Calculated properties

Formula & Space group & System & Functional & Result \\
\hline
Mg$_7$S$_5$Se$_2$ & #119 & - & DFT (PBEsol) & lowest zone-centre optic mode frequency (negative when imaginary) 45.58 cm-1 \\
RuCoAl2 & Fm-3m & - & SevenNet-0 (machine-learned potential) & lowest zone-centre optic mode frequency (negative when imaginary) 97.12 cm-1 \\
YAlN2 & R3m & - & DFT (PBE) & lowest zone-centre optic mode frequency (negative when imaginary) 135.7 cm-1; orientationally averaged electronic relative permittivity ε$_r$,∞ 6.448; directionally averaged long-wavelength refractive index 2.539; birefringence n$_∥$ − n$_⊥$ relative to the optic axis -0.188 \\
zircon-type yttrium arsenate & #141 & -0.8% uniaxial strain along [100] & DFT (PBE) & lowest zone-centre optic mode frequency (negative when imaginary) 93.23 cm-1; orientationally averaged electronic relative permittivity ε$_r$,∞ 3.601; directionally averaged long-wavelength refractive index 1.898 \\
hcp Ni & P63/mmc & -1.6% uniaxial strain along [1-100] & MACE-MPA-0 (machine-learned potential) & lowest zone-centre optic mode frequency (negative when imaginary) 131.6 cm-1 \\
Mg$_2$ZnO$_3$ & #164 & +1% uniaxial strain along [0001] & rigid-ion Morse (force field) & lowest zone-centre optic mode frequency (negative when imaginary) 153.7 cm-1 \\
SnZnSSe & R3m & - & MACE-MPA-0 (machine-learned potential) & lowest zone-centre optic mode frequency (negative when imaginary) 27.82 cm-1 \\
WMo3 & Cmmm & -4.5% uniaxial strain along [010] & PET-OMAD-S (machine-learned potential) & lowest zone-centre optic mode frequency (negative when imaginary) 92.25 cm-1 \\